Mg31BeSe32 [P-43m] by HSEsol => mass density 3.34 g cm⁻³, formation energy ΔEcp relative to the most competing phases 37 meV/atom
Ag2Mg7SnTe10 [P2] by r2SCAN+rVV10 => mass density 4.43 g cm⁻³, formation energy ΔEcp relative to the most competing phases 56 meV/atom, cohesive energy Ec 3.09 eV per atom